Simulation summary

When a C–C defect pair (C_{Si}–C_{Si}) in 4H-SiC (4H polytype, charge +1, spin 1/2, on the quasi-cubic site of Si and the quasi-cubic site of Si, about C1 symmetry, nucleus: C with 4 Si at 1.87 to 1.90 Å, 2.92 Å from the atom with the most spin) is calculated with hybrid DFT (HSE06), the principal ¹³C hyperfine value (smallest in size) is 10.6 MHz, the principal ¹³C hyperfine value (middle in size) is 10.8 MHz, the principal ¹³C hyperfine value (largest in size) is 24.5 MHz and the core-polarization part of the isotropic ¹³C hyperfine coupling is -4.64 MHz.